Calculated properties

Calculations on ordered Si₀.₅Ge₀.₅ in P3̄m1 with HSE06 yield a computed direct band gap of 0.694 eV.